compound, theory, remark, energy penalty for substitutional occupancy by Cl relative to its most stable state there [eV], relative stability of the Cl interstitial/interstitialcy (energy above the lowest-energy Cl state there) [eV]
Cl diffusion along the Σ19 (116)[1-10] symmetric tilt grain boundary in bcc Mo, RPBE, the same calculation in r2SCAN missed its lab check, 0.90, 0.00